First-principles data

the aqueous cleavage of the Nb-N bond of NbO(OH)2-NHNbO(OH)2 (a cluster model of the oxidised surface of a nitride of Nb) by acid hydrolysis with H3O⁺, 3 further explicit waters, etchant at 1 mol/L, hydrolysis / r²SCAN-D4/SMD//B3LYP-D4 (remark: this method missed its lab check; no saddle was found, so a constrained structure stands in for it; includes the metal's uptake of water; the metal may hold too few waters; forms with a further bridge, which can be much lower, were left out) / Gibbs energy of the transition state relative to the separated reactants (Nb-N breaks, 25 °C) -29.0 kJ/mol
β-silicon nitride [P63/m, no. 176], O interstitial (O_{i}), M_tot = 0 μ_B at q = 0, M_tot = 1 μ_B at q = -1 / HISS (remark: one charge is never the lowest (negative U); this method missed its lab check) / transition level above valence band (0/-1) 3.04 eV / transition level below conduction band (0/-1) 3.58 eV